| crystal | case | functional | remark | result |
|---|---|---|---|---|
| otherwise bare GaN(101̄0) | reaction N2H4(g) + CH3* → N2H3* + CH4(g) (exchange with a surface group; the molecule's H atom bonds to the surface group's C atom, and the rest of the molecule stays on the surface) at a surface Ga atom, neighbouring N capped by H, 1.32 nm² simulation cell | r2SCAN+rVV10 | - | d(H–C) at the TS (bond formed) 1.23 angstrom; TS bond length of the N–H bond that is cleaved 1.65 angstrom; TS bond length of the Ga–C bond that is cleaved 2.24 angstrom; lower bound on ν_imag at the transition state 435 1/cm |
| hydroxylated anatase TiO2(001), with 4.7 terminal OH per nm² | reaction O-H* + AlMe2(OiPr) → O-AlMe(OiPr)* + CH4 (first ligand exchange), 1.28 nm² cell | r2SCAN+rVV10 | - | d(H–C) at the TS (bond formed) 1.51 angstrom; d(Al–O) at the TS (bond formed) 1.91 angstrom; TS bond length of the O–H bond that is cleaved 1.14 angstrom; TS bond length of the Al–C bond that is cleaved 2.12 angstrom; lower bound on ν_imag at the transition state 996 1/cm |
| hydroxylated bixbyite Y2O3(111), with 3.1 bridging OH per nm² | reaction O-H* + O-Y(MeCp)2* → (O)2Y(MeCp)* + MeCpH (later ligand exchange; following O-H* + Y(MeCp)3 → O-Y(MeCp)2* + MeCpH; the grafted Y is bonded to one O and one OH of the surface), 1.94 nm² cell | r2SCAN+rVV10 | - | TS bond length of the new H-C bond 1.23 angstrom; TS bond length of the scissile O-H bond 1.56 angstrom; Y-C distance at the transition state (a bond that the reaction breaks, shortest of 5) 2.87 Å; Y-C distance at the transition state (a bond that the reaction breaks, longest of 5) 3.02 Å; lower bound on the magnitude of the TS imaginary frequency 433 1/cm |
| rutile SnO₂(110), hydroxylated with 4.7 terminal OH/nm² and 4.7 bridging OH/nm² | reaction O-H* + SnEt4 → O-SnEt3* + C2H6 (first ligand exchange), 1.29 nm² slab cell | r2SCAN+rVV10 | other bonds change too; sensitive to the slab's thickness | d(H–C) at the TS (bond formed) 1.33 angstrom; d(Sn–O) at the TS (bond formed) 3.07 angstrom; TS bond length of the O–H bond that is cleaved 1.35 angstrom; TS bond length of the Sn–C bond that is cleaved 2.35 angstrom; lower bound on ν_imag at the transition state 1010 1/cm |
| α-cristobalite SiO₂(101) surface with 4.9 single silanol groups/nm² | reaction O-H* + O-AlMe2* → (O)2AlMe* + CH4 (later ligand exchange; following O-H* + AlMe3 → O-AlMe2* + CH4; the grafted Al is bonded to one O and one OH of the surface), periodic cell with a 1.63 nm² cross section | r2SCAN+rVV10 | - | TS bond length of the new H-C bond 1.54 angstrom; TS bond length of the new Al-O bond 1.90 angstrom; TS bond length of the scissile O-H bond 1.15 angstrom; TS bond length of the scissile Al-C bond 2.06 angstrom; lower bound on the magnitude of the TS imaginary frequency 1015 1/cm |